{"compound": "Mg₃NiF₈", "space_group": "P2/m, #10", "system": "Hᵢ× defect, 24 atoms/cell", "method": "r2SCAN meta-GGA", "calculated max. energy gap near E_F [eV]": 1.561, "calculated E_LUMO − E_HOMO [eV]": 0.211}
{"compound": "cubic perovskite SrSiO₃", "method": "HSE06 hybrid DFT", "calculated max. energy gap near E_F [eV]": 4.635, "calculated E_LUMO − E_HOMO [eV]": 4.635}
{"compound": "Ta4NbWCN5", "space_group": "Pm", "method": "r2SCAN meta-GGA", "remark": "doubtful: it includes the strain energy of another functional's geometry", "enthalpy of mixing ΔH_mix from the Pm end members Ta₄Nb₂CN₅ and Ta₄W₂CN₅ [meV/atom]": -41.76}
{"compound": "HfZr3Nb2C3N3", "space_group": "Pm", "method": "GGA-PBEsol", "V/N [Å3/atom]": 11.6}
{"compound": "Al3GaO6", "space_group": "R3", "method": "SevenNet-0+D3(BJ) (machine-learned potential)", "formation energy per atom [eV atom⁻¹]": -2.84}
{"compound": "(001)-oriented MoO₂ surface", "space_group": "Fd3̄m, #227", "system": "4.1 Å thin film", "method": "r²SCAN+rVV10", "work function φ [eV]": 5.05, "experiment": "MoO2 (P21/c): work function 5.9 eV (photoemission spectroscopy)"}
{"compound": "ThTi₂O₆", "space_group": "C2/c, #15", "system": "Thᵢ× defect, 36 atoms/cell", "method": "HSEsol", "calculated max. energy gap near E_F [eV]": 3.172, "calculated E_LUMO − E_HOMO [eV]": 1.159}
{"compound": "HgTe", "space_group": "F-43m", "system": "(110) surface, 7.1 Å film", "method": "GGA-PBE", "calculated smallest valence-to-conduction band gap at the same k-point [eV]": 0.699, "experiment": "bulk HgTe (zincblende, F-43m): band gap 0.0 eV (298 K, zero-gap, direct)"}